compound & space group & system & functional & remark & result \\
\hline
NbNiSi2 & P4/nmm & (100) surface, 5.3 Å film & HSE06 hybrid DFT & doubtful & work function 4.61 eV \\
Li2Na2NbTa3Te8 & Cm & - & DFT (PBEsol) & - & ΔE_f -0.58 eV per atom \\
Si2V2W & - & (100)-oriented film, about 10 Å thick (on the ordered crystal's own axes) & r2SCAN meta-GGA & - & calculated VBM–CBM gap 0.00 eV \\
Fe3IrSi4 & R3 & - & PBEsol+DMFT & - & largest long-lived d-shell local moment in the paramagnetic state 0.481 Bohr magnetons; largest unscreened (instantaneous) d-shell local moment 1.673 Bohr magnetons \\
MoN4Nb3 & P-6m2 & neutral antisite Mo on the Nb sublattice (site 2 of 2), 32-atom cell, from the pure elements & PET-OMat-S (machine-learned potential) & - & formation enthalpy 1.67 eV \\
(010) Ba2Bi2O2Te3 surface & C2/m & 8.7 Å film & PBEsol+D3(BJ) & doubtful: it includes the strain energy of another functional's geometry & surface formation energy 0.73 J/m² \\
(11-20) NiRuSi2Ta2 surface & R3m & 4.1 Å film & r²SCAN+rVV10 & - & surface formation energy 2.69 J/m² \\
(110) Ba2Bi2Mg surface & Cmc21 & 9.6 Å film & DFT (PBEsol) & - & surface formation energy 0.67 J/m² \\
RuCuAl3 & I4mm & (110) surface, 6.6 Å film & r²SCAN+rVV10 & doubtful & density of states N(E) averaged over approximately E_F ± 0.2 eV 0.365 states/eV per atom \\
(10-10) Mg3Pt2Rh surface & P-3m1 & 7.6 Å film & optB88-vdW & doubtful: it includes the strain energy of another functional's geometry & surface formation energy 1.81 J/m² \\
C2F4Lu3Sc & Cm & - & r²SCAN+SOC & doubtful: it includes the strain energy of another functional's geometry & ΔE_f -2.70 eV per atom \\
CoPdRh2Sc4 & R-3m & - & DFT (PBEsol) & - & density of states N(E) averaged over approximately E_F ± 0.4 eV 0.588 states/eV per atom \\
(11-20) O2SnV surface & R-3m & 9.1 Å film & DFT (PBEsol) & doubtful: the cells may be in different spin or electronic states, so their differences needn't come from the stated change & magnetization M 0.23 μB per atom \\
La6PAs5 & C2/m & - & HSE06 hybrid DFT & doubtful: the gap is so narrow that the bands may be crossed or inverted & calculated VBM–CBM gap 0.04 eV \\
GeTiZr & I4/mmm & - & DFT (PBEsol) & - & ΔE_f -0.81 eV per atom \\
SnTi3 & Pm-3m & Cr-on-Sn substitution, 1 in 8 & HSE06 hybrid DFT & doubtful: it includes the strain energy of another functional's geometry & substitutional energy 2.87 eV \\
Ni10Sn3 & P63/m & In-on-Sn substitution, 1 in 6 & HSE03 & - & density of states N(E) averaged over approximately E_F ± 0.4 eV 0.731 states/eV per atom \\
SeTe2 & R3m & - & r²SCAN+D3(BJ) & - & calculated largest E_g near the Fermi energy 0.630 eV; calculated energy gap between occupied and unoccupied states 0.630 eV \\
(010) Al5CuRh6 surface & Cmmm & 12.6 Å film & HSE06 hybrid DFT & - & calculated VBM–CBM gap 0.00 eV \\
(110) Ca5SrZn4 surface & P4/mmm & 5.2 Å film & HSE06 hybrid DFT & doubtful: it includes the strain energy of another functional's geometry & surface formation energy 0.53 J/m² \\
(110) CuInMgPt surface & F-43m & 9.0 Å film & r2SCAN meta-GGA & doubtful & work function 4.13 eV \\
(11-20) BaCuGaPd surface & R3m & 6.6 Å film & r2SCAN meta-GGA & - & density of states N(E) averaged over approximately E_F ± 0.2 eV 0.504 states/eV per atom \\
AlClS & P3m1 & ultrathin sheet, 2 layers & HSE06+BSE & - & binding energy of the lowest zero-momentum exciton 0.552 eV \\
CsO8RbSe2Sr & R3m & - & MACE-MPA-0 (machine-learned potential) & - & highest phonon frequency at q = 0 for the cell used in the calculation 832.6 cm^-1 \\